{"compound": "Bi2ZrO4Cl2", "space_group": "I4/mmm", "method": "HSE06", "calculated VBM–CBM gap [eV]": 3.4}
{"compound": "Ce1 H1 N1", "space_group": "No. 166", "method": "r2SCAN+rVV10", "net spin moment [Bohr magnetons per atom]": 0.0}
{"compound": "lithiated spinel LiCoO2", "method": "r2SCAN", "density ρ [g/cm³]": 5.14, "energy above the convex hull of competing phases [meV/atom]": -52, "E_coh per atom [eV/atom]": 4.75, "measured": "LiCoO2 (α-NaFeO2 type, R-3m): density 5.1 g/cm³ (theoretical (X-ray) density)"}
{"compound": "NV⁻ + 3 Si(side) in a diamond host with lattice strain (+2%, +2%, 0%) and isotopic fractions ¹³C = 0.5% and ²⁹Si = 10%", "method": "PBE (216 sites) and PyCCE", "isotropic ¹³C HFCC at C1 [MHz]": 127, "nuclear spin memories per defect": 0.430, "T_2* [µs]": 3.78, "T_2 [ms]": 2.01}
{"compound": "Sn-doped Cu (dilute limit, 375 °C)", "method": "PBEsol barriers and modes in the five-frequency model", "log10 impurity diffusivity [cm^2/s]": -15.89}
{"compound": "Ba1 Ge1 In2 Te6", "space_group": "No. 12", "method": "r2SCAN+rVV10", "density ρ [g/cm³]": 5.32, "E_coh per atom [eV/atom]": 3.30}
{"compound": "MgPt6Ag", "space_group": "Fm-3m", "method": "PBE", "density ρ [g/cm³]": 17.09, "energy above the convex hull of competing phases [meV/atom]": 49, "E_coh per atom [eV/atom]": 4.93, "D(E_F) [per eV per atom]": 0.96}
{"compound": "intermetallic UAl4", "space_group": "No. 74", "method": "r2SCAN", "net spin moment [Bohr magnetons per atom]": 0.0}